Calculated properties

Crystal & Space group & Theory & Remark & Result \\
\hline
SrSnC & P4/nmm & TM & - & DOS near E$_F$ (about ±0.2 eV) 0.351 states/eV per atom \\
AgCuSn & I4/mmm & PBEsol & without LO-TO splitting & ω$_{max}$(Γ) 182 cm-1 \\